Ag2BaGeSe2S2 (#5); r2SCAN+rVV10; electron effective mass at 3° from the normal to the bc plane 0.30 m₀; electron effective mass perpendicular to that direction 0.18 m₀
CrSe2O6 (#14); r2SCAN+U; electron effective mass me* at 24° to [101] 1.8 m₀; electron effective mass along the b axis 2.2 m₀; electron effective mass me* at 11° to [10−1] 22 m₀